DFT results

Cs2HgClBr3(100) surface (Immm), slab thickness = 5.4 Å by DFT-LDA -> electron affinity 3.9 eV
disilver trioxide (Fdd2), Pd-on-Ag substitution, substitution level 1/12 by GGA-PBEsol -> net spin moment of the cell 1 μB, largest spin moment on one atom 0.344 μB
SrAuBi (P63mc), neutral Au vacancy defect, 24 atoms/cell by HSE -> calculated gap between filled and empty levels 0.000 eV
RbTlS(11-20) surface (P3m1), slab thickness = 6.4 Å by HISS -> calculated smallest direct gap 2.383 eV